First-principles data

Task: estimate the PET-OMAD-S (machine-learned potential) result for scandium gallium aluminum nitride (ScGaAlN3) (I4mm).
Answer: formation energy -1.1 eV/atom

Task: estimate the GAM result for CdZn4SSe4 (R3m).
Answer: hole mass (harmonic mean over directions) 0.358 m_e